Relaxed structures from a DFT study of a neutral S atom on Si's site in clean Si(001)-2×1, with its top layer of Sb

They can include metastable forms and reference structures, such as a clean host or a free molecule. Learned potentials proposed many of the starting structures, and made any amorphous part.

A slab (H32SSb16Si207), relaxed in r2SCAN+rVV10 with the first 64 atoms held:
256
Lattice="15.3748 0 0 0 15.3748 0 0 0 32.5" pbc="T T F"
H 1.133 1.922 6
H 2.711 1.922 6
H 4.977 1.922 6
H 6.554 1.922 6
H 8.82 1.922 6
H 10.398 1.922 6
H 12.664 1.922 6
H 14.242 1.922 6
H 1.133 5.766 6
H 2.711 5.766 6
H 4.977 5.766 6
H 6.554 5.766 6
H 8.82 5.766 6
H 10.398 5.766 6
H 12.664 5.766 6
H 14.242 5.766 6
H 1.133 9.609 6
H 2.711 9.609 6
H 4.977 9.609 6
H 6.554 9.609 6
H 8.82 9.609 6
H 10.398 9.609 6
H 12.664 9.609 6
H 14.242 9.609 6
H 1.133 13.453 6
H 2.711 13.453 6
H 4.977 13.453 6
H 6.554 13.453 6
H 8.82 13.453 6
H 10.398 13.453 6
H 12.664 13.453 6
H 14.242 13.453 6
Si 0 1.922 6.968
Si 3.844 1.922 6.968
Si 7.687 1.922 6.968
Si 11.531 1.922 6.968
Si 0 5.766 6.968
Si 3.844 5.766 6.968
Si 7.687 5.766 6.968
Si 11.531 5.766 6.968
Si 0 9.609 6.968
Si 3.844 9.609 6.968
Si 7.687 9.609 6.968
Si 11.531 9.609 6.968
Si 0 13.453 6.968
Si 3.844 13.453 6.968
Si 7.687 13.453 6.968
Si 11.531 13.453 6.968
Si 0 0 8.327
Si 3.844 0 8.327
Si 7.687 0 8.327
Si 11.531 0 8.327
Si 0 3.844 8.327
Si 3.844 3.844 8.327
Si 7.687 3.844 8.327
Si 11.531 3.844 8.327
Si 0 7.687 8.327
Si 3.844 7.687 8.327
Si 7.687 7.687 8.327
Si 11.531 7.687 8.327
Si 0 11.531 8.327
Si 3.844 11.531 8.327
Si 7.687 11.531 8.327
Si 11.531 11.531 8.327
Si 1.923 -0.001 9.681
Si 5.767 0.001 9.689
Si 9.609 0 9.683
Si 13.453 0 9.687
Si 1.922 3.842 9.679
Si 5.768 3.843 9.688
Si 9.606 3.847 9.686
Si 13.454 3.843 9.686
Si 1.922 7.688 9.681
Si 5.763 7.688 9.682
Si 9.611 7.687 9.679
Si 13.453 7.687 9.688
Si 1.922 11.533 9.679
Si 5.768 11.534 9.686
Si 9.606 11.527 9.687
Si 13.453 11.531 9.687
Si 1.925 1.921 11.037
Si 9.614 1.924 11.039
Si 13.456 1.922 11.048
Si 1.917 5.764 11.033
Si 5.751 5.772 11.042
Si 9.615 5.776 11.042
Si 13.456 5.765 11.047
Si 1.916 9.611 11.033
Si 5.749 9.606 11.039
Si 9.614 9.597 11.043
Si 13.455 9.609 11.048
Si 9.613 13.45 11.04
Si 1.925 13.453 11.037
Si 13.456 13.453 11.048
Si 5.77 1.925 11.052
Si 5.77 13.451 11.051
Si 7.681 5.686 12.344
Si 7.676 9.69 12.341
Si 0.01 1.921 12.4
Si 3.841 1.921 12.401
Si 7.7 1.93 12.402
Si 11.53 1.921 12.403
Si 0.008 5.765 12.401
Si 3.83 5.762 12.395
Si 11.53 5.766 12.401
Si 0.007 9.609 12.401
Si 3.83 9.613 12.394
Si 11.53 9.607 12.402
Si 7.699 13.446 12.402
Si 0.01 13.453 12.4
Si 3.84 13.454 12.401
Si 11.529 13.453 12.402
Si 3.841 7.688 13.739
S 7.687 7.687 13.744
Si 0.016 0 13.76
Si 3.84 0 13.762
Si 7.705 0 13.763
Si 11.528 0 13.762
Si 0.015 3.843 13.758
Si 3.839 3.842 13.759
Si 7.704 3.844 13.774
Si 11.526 3.844 13.762
Si 0.022 7.687 13.758
Si 11.535 7.686 13.754
Si 0.015 11.531 13.758
Si 3.84 11.532 13.759
Si 7.702 11.53 13.773
Si 11.526 11.53 13.762
Si 1.929 0 15.14
Si 5.774 0 15.098
Si 9.617 -0.001 15.142
Si 13.46 -0.001 15.1
Si 1.928 3.843 15.139
Si 5.771 3.835 15.1
Si 9.616 3.839 15.147
Si 13.46 3.842 15.098
Si 1.941 7.688 15.137
Si 5.708 7.687 15.13
Si 13.461 7.686 15.098
Si 1.928 11.532 15.138
Si 5.771 11.538 15.101
Si 9.616 11.534 15.145
Si 13.46 11.531 15.098
Si 9.741 7.683 15.238
Si 13.461 1.921 16.449
Si 5.796 5.757 16.439
Si 13.462 5.765 16.446
Si 5.793 9.617 16.44
Si 13.462 9.608 16.446
Si 13.462 13.452 16.45
Si 1.932 1.921 16.508
Si 5.776 1.917 16.452
Si 9.62 1.918 16.512
Si 9.622 5.748 16.522
Si 1.938 5.766 16.502
Si 1.937 9.609 16.503
Si 9.62 9.621 16.518
Si 1.932 13.453 16.507
Si 5.775 13.457 16.452
Si 9.62 13.455 16.511
Si 3.885 1.921 17.838
Si 7.667 1.92 17.839
Si 11.574 1.92 17.841
Si 15.353 1.921 17.837
Si 3.896 5.77 17.825
Si 7.671 5.759 17.842
Si 11.579 5.761 17.841
Si 15.357 5.765 17.832
Si 3.895 9.604 17.826
Si 7.67 9.613 17.841
Si 11.577 9.611 17.839
Si 15.356 9.608 17.833
Si 3.884 13.454 17.838
Si 7.667 13.453 17.839
Si 11.573 13.453 17.84
Si 15.354 13.452 17.837
Si 3.9 0 19.197
Si 7.657 -0.001 19.2
Si 11.587 -0.001 19.199
Si 15.344 -0.001 19.197
Si 3.905 3.845 19.192
Si 7.659 3.839 19.2
Si 11.594 3.838 19.204
Si 15.346 3.844 19.194
Si 3.906 7.687 19.189
Si 7.658 7.686 19.195
Si 11.585 7.687 19.192
Si 15.345 7.686 19.192
Si 3.904 11.529 19.191
Si 7.658 11.533 19.199
Si 11.592 11.534 19.203
Si 15.346 11.53 19.195
Si 1.934 -0.001 20.466
Si 9.622 -0.001 20.468
Si 1.938 3.844 20.462
Si 9.626 3.84 20.468
Si 1.938 7.686 20.459
Si 9.623 7.686 20.466
Si 1.938 11.529 20.462
Si 9.624 11.532 20.468
Si 5.778 -0.001 20.642
Si 13.466 -0.001 20.644
Si 5.779 3.842 20.642
Si 13.472 3.839 20.647
Si 5.78 7.686 20.64
Si 13.465 7.686 20.638
Si 5.779 11.531 20.641
Si 13.47 11.534 20.646
Si 1.938 1.922 21.79
Si 9.626 1.92 21.795
Si 1.938 5.765 21.787
Si 9.623 5.764 21.791
Si 1.939 9.607 21.787
Si 9.623 9.609 21.791
Si 1.938 13.451 21.791
Si 9.624 13.452 21.794
Si 5.781 1.921 22.035
Si 13.473 1.919 22.041
Si 5.781 5.764 22.034
Si 13.468 5.765 22.034
Si 5.781 9.608 22.034
Si 13.468 9.608 22.033
Si 5.78 13.452 22.035
Si 13.472 13.454 22.04
Si 0.132 1.917 23.259
Si 3.747 1.921 23.253
Si 7.815 1.92 23.256
Si 11.435 1.92 23.257
Si 0.129 5.766 23.251
Si 3.746 5.764 23.252
Si 7.815 5.764 23.255
Si 11.433 5.764 23.253
Si 0.129 9.607 23.251
Si 3.746 9.608 23.252
Si 7.814 9.609 23.255
Si 11.433 9.608 23.253
Si 0.131 13.455 23.258
Si 3.746 13.451 23.254
Si 7.814 13.453 23.256
Si 11.434 13.452 23.257
Sb 3.424 -0.001 24.938
Sb 8.152 -0.001 24.941
Sb 0.462 3.845 24.937
Sb 3.41 3.844 24.936
Sb 8.148 3.843 24.94
Sb 11.096 3.843 24.938
Sb 0.469 7.686 24.935
Sb 3.416 7.686 24.936
Sb 8.153 7.686 24.937
Sb 11.1 7.686 24.937
Sb 0.462 11.528 24.937
Sb 3.409 11.529 24.937
Sb 8.147 11.53 24.94
Sb 11.095 11.529 24.938
Sb 0.477 15.373 24.944
Sb 11.101 15.373 24.942
